Simulation summary

* Mn2Sn3O8 [C2/m]: r²SCAN+U largest atomic moment 4.14 μB, magnetisation 0.00 T, lead of parallel spins over the best other order -1 meV per magnetic atom
* Sc2NH [P3m1]: GGA-PBEsol largest atomic moment 0.11 μB, magnetisation 0.15 T, size of the spin polarisation at Fermi level 3 %
* Han purple (BaCuSi2O6) [I4/mmm]: r²SCAN largest atomic moment 0.67 μB, magnetisation 0.00 T, lead of parallel spins over the best other order -7 meV per magnetic atom
* orthorhombic cesium praseodymium manganese telluride (CsPrMnTe3) [Cmcm]: r²SCAN+rVV10 (remark: 4f moments left out) largest atomic moment 4.29 μB, magnetisation 0.00 T, lead of parallel spins over the best other order -49 meV per magnetic atom